Computed values

formula  space group  method  result
KPuV₂O₈  #12  r2SCAN+U  magnitude of the spin contribution to the plutonium magnetic moment in the presence of SOC 2.57 Bohr magnetons; total m_s (with SOC) 2.85 μB per formula unit
Li₂CaOsO₆  #14  r2SCAN meta-GGA  m_e* 0.75 mₑ
Zr₂AtCl₅  #38  r2SCAN+rVV10  energy above the ground-state hull 18 meV/atom; calculated density 3.97 g/cm^3; formation enthalpy with spin-orbit coupling -1.862 eV/atom
Zr9Mo4B  P63/mmc  r2SCAN meta-GGA  elastic constant C11 194 GPa; elastic constant C12 110 GPa; elastic constant C13 97.6 GPa; elastic constant C33 224 GPa; elastic constant C44 47.6 GPa